At the RPBE on r²SCAN geometries level, a chromium dopant on a titanium site (Cr_{Ti}) in Ti2AlN [P63/mmc] (remark: not checked against measurements) shows a solution energy of Cr relative to bulk Cr and bulk Ti of 1.73 eV. According to HSE06 on r²SCAN geometries, a Ga atom (bonded to 4 O; 2.61 Å from the defect) at an O vacancy with one H 3.9 Å away (charge +1; as H on metal; the missing O was bonded to 3 Ga; the metals nearest to the vacant site are Ga at 1.8 Å, Ga at 2.1 Å, Ga at 2.4 Å, Ga at 2.9 Å and Ga at 3.2 Å) in amorphous Ga-Zn-O with Ga:Zn = 5:1 (remark: such values missed their lab check; a learned potential made the glass) has a NQCC C_Q for Ga-71 of 22.2 MHz. According to optB88-vdW on rev-vdW-DF2 geometries, an ordered monolayer of the phosphonic acid C10H6F17O3P (R-PO(OH)2 → RPO3H* + ½ H2, R = 1H,1H,2H,2H-perfluorodecyl) on clean palladium (111) surface (surface density 3.05 molecules per nm², 1 in each cell) (remark: not checked against measurements; r2SCAN+rVV10's magnetism here may be an artefact; noisy by about 0.05 eV) has a work function of the bare surface of 5.59 eV. According to r²SCAN+rVV10, tetragonal (P42/nmc) Hf0.5Zr0.5O2 with Sr on 6.25% of the cation sites and compensating vacancies on 3.12% of the O sites (clamped to the polar phase's (111) plane at -2% biaxial strain, in its own lowest orientation, one quasi-random Hf15Zr15Sr2O62 cell) (remark: this method missed its lab check; the tetragonal cell is distorted, and is tetragonal only on average) has a total energy relative to the ferroelectric orthorhombic (Pca2_1) film of -37.0 meV per formula unit. At the LAK on r²SCAN geometries level, an O atom (bonded to 1 In and 3 Zn; 3.19 Å from the defect) at interstitial H (charge +1; as a hydroxyl; nearest metals Zn at 2.3 Å, Zn at 2.4 Å, Zn at 2.6 Å, Zn at 2.7 Å and Zn at 2.8 Å) in amorphous In-Zn-O with In:Zn = 1:5 (remark: such values missed their lab check; a learned potential made the glass; includes a lasting rearrangement of the glass) shows a ¹⁷O C_Q of -0.78 MHz. According to r²SCAN on HSE06 geometries, the tin-hydrogen pair (Sn_{Ge}–H_{i}) in zinc-blende Si0.5Ge0.5 (an ordered alloy, charge 0, spin 1/2, about C3v symmetry, nucleus: Si with 4 Ge at 2.40 to 2.41 Å and 1 H at 2.53 Å, 5.93 Å from the atom with the most spin, mean of 3 alike) (remark: this charge is never the stable one; sensitive to the k-mesh; the isotropic part lacks core polarization) has a Fermi-contact hyperfine coupling a for silicon-29 of -5.44 MHz and an axial component b of the ²⁹Si hyperfine tensor (A∥ = a + 2b) of -3.55 MHz. At the r²SCAN+rVV10 level, Sb cluster with 2 atoms on Rh(111) (most stable configuration found, no reaction with the surface) (remark: this method missed its lab check; the slab's magnetism may be an artefact) shows a per-atom dissociation energy of the supported cluster into isolated adatoms of 0.00 eV, an energy to remove one atom from the cluster as an isolated adatom of -0.01 eV and an energy released per atom on forming the adsorbed cluster from free gas-phase atoms (positive if exothermic) of 4.77 eV. According to ωB97M-V/SMD//B3LYP-D4 with 12 explicit outer waters plus a DLPNO-CCSD(T) correction found without them, the aqueous-phase deprotonation step [Ge(C2H3O2)(C2H4O2)(OH)3] → [Ge(C2H3O2)2(OH)3]⁻ + H⁺ (ligand, in any protonation state: acetate) (remark: the same calculation in ωB97M-V/SMD missed its lab check; the method's mean absolute error on like measurements is 1.9 log units) has an acid dissociation constant (pKa) at 25 °C of 0.6.